Computed values

## InGaZnO4 in a low-density amorphous state at 5.24 g/cm³, O atom (bonded to 2 In and 1 Ga; 2.40 Å from the defect) at interstitial H (charge -1; as H on metal; nearest metals Ga at 1.6 Å, Ga at 2.5 Å, In at 2.7 Å, Ga at 3.2 Å and Ga at 3.8 Å)
LAK on r²SCAN geometries results
remark: such values missed their lab check; a learned potential made the glass; usually not the lowest form at this charge
nuclear quadrupole coupling constant C_Q of ¹⁷O: 4.29 MHz